Simulation summary

When In7PSb6 (space group I-4m2) is calculated with DFT-r2SCAN, the lowest optical phonon frequency at Γ (imaginary shown as negative) is 29.39 cm^-1, the lattice thermal conductivity (κxx + κyy + κzz)/3 at room temperature is 9.585 W/(m·K), the 300 K lattice thermal conductivity (LTC) transverse to the c axis is 11.01 W/(m·K) and the average lattice thermal conductivity of the isotopically pure crystal at room temperature is 9.631 W/(m·K). We ran DFT-r2SCAN on orthorhombic NbAl₂ (space group Pmmn, no. 59) and found that its ρ_calc is 4.812 g/cm3, its nearest-neighbor distance averaged over all atoms is 2.812 Å, its a-axis length is 3.430 Å, its cell parameter along the b axis is 3.491 Å, its length of lattice vector c is 8.464 Å and its Nb-site bond length averaged over the 12 nearest neighbours is 2.929 Å.